First-principles data

compound	symmetry	system	method	remark	E_surf [J/m²]	expt.
(10-10)-oriented wurtzite AlAs surface	P63mc, hexagonal	10.5 Å film	DFT (PBE)	-	0.62	-
(11-20)-oriented Al2As3In3P2 surface	R3m, rhombohedral	6.2 Å film	DFT (PBEsol)	-	0.72	-
(010)-oriented S3TaTl surface	Pnma, orthorhombic	7.1 Å film	DFT (PBE)	-	0.10	-
orthorhombic NiGe	Pnma	(001) surface, 11.7 Å film	DFT (LDA)	doubtful: it includes the strain energy of another functional's geometry	1.88	-
(110)-oriented rocksalt ClK surface	Fm-3m, cubic	6.8 Å film	SevenNet-0 (machine-learned potential)	-	0.30	ClK (Fm-3m): mean surface energy 0.11 J/m² (298 K)
FeCo3	Pm-3m	(111) surface, 4.0 Å film	MEAM (force field)	-	2.09	-
CsCNO	Pnma	(100) surface, 11.7 Å film	vdW-DF-cx	doubtful: it includes the strain energy of another functional's geometry	0.19	-
Pb2CGe	R3m	(11-20) surface, 4.1 Å film	DFT (PBE)	-	0.37	-
(110)-oriented BiNa surface	P4/mmm, tetragonal	9.6 Å film	r2SCAN+D4	doubtful: it includes the strain energy of another functional's geometry	0.32	-
(0001)-oriented C40 NbSi2 surface	-	4.4 Å film	DFT (r2SCAN)	doubtful: it includes the strain energy of another functional's geometry	2.22	-
(11-20)-oriented CoNiSi3V surface	R3m, rhombohedral	5.7 Å film	PW91	doubtful: it includes the strain energy of another functional's geometry	2.10	-
AuLiTe4	P2/c	(010) surface, 13.1 Å film	PET-OMat-S+D3(BJ) (machine-learned potential)	-	0.49	-
(100)-oriented InN4Sc2Y surface	I-4m2, tetragonal	9.4 Å film	DFT (PBE)	-	0.89	-
SiO2	P21	(100) surface, 4.4 Å film	non-SCC DFTB (tight binding)	-	0.71	SiO2 (phase not stated): mean surface energy 0.287 J/m² (surface free energy in vacuo)
FeSbS	P21/c	(010) surface, 11.7 Å film	PET-OMAD-S (machine-learned potential)	-	1.02	-
(100)-oriented CoNiSi4 surface	Pmmn, orthorhombic	7.6 Å film	DFT (PBE)	-	1.48	-
LiAg2Cd	Fm-3m	(110) surface, 6.9 Å film	PET-OMat-S (machine-learned potential)	-	0.64	-
(11-20)-oriented C2HfSi surface	R3m, rhombohedral	9.8 Å film	DFT (PBE)	doubtful: it includes the strain energy of another functional's geometry	1.27	-
RuNiSi4	P4/mmm	(101) surface, 6.4 Å film	SevenNet-l3i5 (machine-learned potential)	-	1.19	-
(010)-oriented BaCuO3Sr surface	Imm2, orthorhombic	8.1 Å film	DFT (PBE)	-	0.87	-
(11-20)-oriented ferroelectric LiO3Ta surface	-	7.7 Å film	PET-OMAD-S (machine-learned potential)	-	1.45	-
(110)-oriented rocksalt NiO surface	-	8.7 Å film	rigid-ion Morse (force field)	not the ground state	2.07	-
(11-20)-oriented AgH3Li surface	R3c, rhombohedral	10.0 Å film	DFT (PBE)	-	0.23	-
(010)-oriented monoclinic HfO2 surface	P21/c, monoclinic	7.8 Å film	DFT (PBE)	doubtful: the cell's symmetry or starting geometry may have kept it from a lower structure	2.43	-
(100)-oriented Al2As3Ga surface	I-4m2, tetragonal	10.0 Å film	PET-MAD-S 1.6 (machine-learned potential)	-	0.80	-
(11-20)-oriented BaHfS3 surface	P3m1, trigonal	6.7 Å film	DFT (PBEsol)	-	0.11	-
(001)-oriented B33 NiZr surface	-	10.2 Å film	DFT (PBE)	-	1.85	-
(11-20)-oriented PtSb2 surface	P-3m1, trigonal	7.9 Å film	DFT (PBEsol)	-	0.97	-
(10-10)-oriented 2H-SeZn surface	-	3.5 Å film	PET-OMat-S (machine-learned potential)	-	0.22	SeZn (F-43m): surface energy 0.6 J/m² ((110) face, fracture energy, fracture experiments)
(001)-oriented MnO4V surface	P21/c, monoclinic	4.9 Å film	MACE-MPA-0 (machine-learned potential)	-	0.59	-
(010)-oriented GeSiTi2 surface	P-6m2, hexagonal	3.5 Å film	DFT (r2SCAN)	doubtful: it includes the strain energy of another functional's geometry	1.52	-
(100)-oriented D022 Ni3V surface	-	3.5 Å film	PET-OMat-S (machine-learned potential)	-	2.62	-